compound  symmetry  method  net moment [μB per atom]
La5Sn3C  P63/mcm, hexagonal  r2SCAN+rVV10  0.10
CuVO2F2  Cmcm, orthorhombic  r2SCAN+rVV10  0.00
NaLi2As  I-4m2, tetragonal  DFT (r2SCAN)  0.00
VO2F·H2O  Cm, monoclinic  r2SCAN+rVV10  0.00